{"compound": "Mo(PF3)5 adsorbed on Mo(110) precovered with 3.4 I per nm²", "system": "1.75 nm² cell", "method": "rev-vdW-DF2", "remark": "an adsorbed state may be short-lived", "net QTAIM charge on the adsorbate [e]": -2.08, "work function shift upon adsorption [eV]": 0.66, "upper end of the adsorbate's harmonic vibrational spectrum [cm^-1]": 839}